First-principles data

AgSe2 [Pnnm] by GGA-PBEsol => net moment 0.00 μB per atom